DFT results

crystal & symmetry & expt. & method & result \\
\hline
triclinic Ag8Cu8Zn7HfSn8Se32 & P1 & - & r²SCAN+rVV10 & density 5.80 g/cm³; energy above competing phases 63 meV/atom; cohesive energy 3.41 eV/atom \\
monoclinic Al2Si2O5(OH)4 & Cc & density = 2.6 g/cm³ (nacrite) & r²SCAN+D4 & density 2.65 g/cm³; energy above competing phases 7 meV/atom \\
cubic Sc2Ge2O7 & Fd-3m & - & r2SCAN & density 5.20 g/cm³; energy above competing phases -8 meV/atom; cohesive energy 6.02 eV/atom \\
monoclinic HfF4 & - & density = 7.13 g/cm³ (monoclinic), cohesive energy = 5.97 eV per atom (heats of formation) & r2SCAN & density 7.02 g/cm³; energy above competing phases 6 meV/atom; cohesive energy 6.05 eV/atom \\